Calculated properties

Calculations on Ca6N2Se3 (space group R-3c) with r2SCAN yield a mean phonon frequency (Ca) of 191 cm-1, a mean phonon frequency (N) of 398 cm-1 and a mean phonon frequency (Se) of 120 cm-1. Calculations on AgMg2WO6 (silver magnesium tungsten oxide) (space group P1) with r2SCAN yield a mean phonon frequency (Ag) of 137 cm-1, a mean phonon frequency (Mg) of 304 cm-1, a mean phonon frequency (W) of 177 cm-1 and a mean phonon frequency (O) of 437 cm-1. Calculations on Y2SiCl2 (space group P-3m1) with r2SCAN+rVV10 yield a mean phonon frequency of 175 cm-1, a Debye temperature of the mean phonon frequency of 336 K, a widest phonon gap of 10 cm-1, a zero point energy of 32.6 meV/atom and an isochoric specific heat at 298 K of 0.421 J/(g K). With r2SCAN+U, we obtain for Dy2Co(SO4)2(TeO3)2 (space group P-1) a mean phonon frequency (Dy) of 131 cm-1, a mean phonon frequency (Co) of 215 cm-1, a mean phonon frequency (Te) of 188 cm-1, a mean phonon frequency (S) of 687 cm-1 and a mean phonon frequency (O) of 479 cm-1. Calculations on Ba3V2O8 (barium vanadium oxide) (space group R-3m) with r2SCAN yield a mean phonon frequency (Ba) of 95 cm-1, a mean phonon frequency (V) of 426 cm-1 and a mean phonon frequency (O) of 395 cm-1. With r2SCAN+U, we obtain for MnSn2O6 (manganese tin oxide) (space group P4_2/mnm) a mean phonon frequency (Mn) of 337 cm-1, a mean phonon frequency (Sn) of 212 cm-1 and a mean phonon frequency (O) of 474 cm-1. With r2SCAN+U, we obtain for Fe12O13 (iron oxide) (space group P1) a mean phonon frequency (Fe) of 204 cm-1 and a mean phonon frequency (O) of 389 cm-1. With r2SCAN+rVV10, we obtain for NaSbF4 (space group P2_1/c) a mean phonon frequency (Na) of 189 cm-1, a mean phonon frequency (Sb) of 159 cm-1 and a mean phonon frequency (F) of 273 cm-1. With r2SCAN, we obtain for AlSiP3 (space group Pnma) a mean phonon frequency (Al) of 256 cm-1, a mean phonon frequency (Si) of 355 cm-1 and a mean phonon frequency (P) of 310 cm-1. Calculations on TlAs2O6 (space group P-31m) with r2SCAN yield a mean phonon frequency (Tl) of 75 cm-1, a mean phonon frequency (As) of 310 cm-1 and a mean phonon frequency (O) of 501 cm-1. With r2SCAN+rVV10, we obtain for RbCuBr3 (rubidium copper bromide) (space group I4/mmm) a mean phonon frequency of 96 cm-1, a Debye temperature of the mean phonon frequency of 184 K, a widest phonon gap of 45 cm-1, a zero point energy of 17.8 meV/atom and an isochoric specific heat at 298 K of 0.313 J/(g K). With r2SCAN, we obtain for SnGeMoO6 (space group P4_2nm) a mean phonon frequency (Sn) of 210 cm-1, a mean phonon frequency (Ge) of 261 cm-1, a mean phonon frequency (Mo) of 253 cm-1 and a mean phonon frequency (O) of 471 cm-1. With r2SCAN, we obtain for Sr2Bi2O5 (strontium bismuth oxide) (space group P2_1/c) a mean phonon frequency (Sr) of 133 cm-1, a mean phonon frequency (Bi) of 113 cm-1 and a mean phonon frequency (O) of 339 cm-1. Calculations on cubic BaF2 (space group Fm-3m) with r2SCAN yield a mean phonon frequency (Ba) of 109 cm-1 and a mean phonon frequency (F) of 217 cm-1. With r2SCAN, we obtain for ZnAlPSe (space group R3m) a mean phonon frequency (Zn) of 149 cm-1, a mean phonon frequency (Al) of 306 cm-1, a mean phonon frequency (P) of 303 cm-1 and a mean phonon frequency (Se) of 164 cm-1. Calculations on NbOCl3 (space group P-421m) with r2SCAN+rVV10 yield a mean phonon frequency (Nb) of 221 cm-1, a mean phonon frequency (O) of 426 cm-1 and a mean phonon frequency (Cl) of 185 cm-1.